Within r2SCAN, ZnInGa2 (P4/mmm) is found to have a real relative permittivity (n² − k²) at 633 nm of -54 and an imaginary relative permittivity (2nk) at 633 nm of 20.
CdMg₅O₆ (#12) was studied in r2SCAN, where its hole effective mass at 35° from the c* axis equals 0.69 m_e, its hole effective mass along the b axis equals 1.4 m_e and its hole mass 35° off the a-axis equals 6.2 m_e.
Within r2SCAN, Y2Ni2Sn (P4/mbm) is found to have a real relative permittivity (n² − k²) at 633 nm of -3.3 and an imaginary relative permittivity (2nk) at 633 nm of 19.
AlCuCsF₆ (#62) was studied in r2SCAN+U, where its Cs 5p orbital occupancy per atom equals 5.9, its occupied Cs 5p band center relative to the valence band maximum equals -5.38 eV, its Cu 3d orbital occupancy per atom equals 9.1, its occupied Cu 3d band center relative to the valence band maximum equals -2.79 eV, its Al 3p orbital occupancy per atom equals 0.5 and its occupied Al 3p band center relative to the valence band maximum equals -4.61 eV.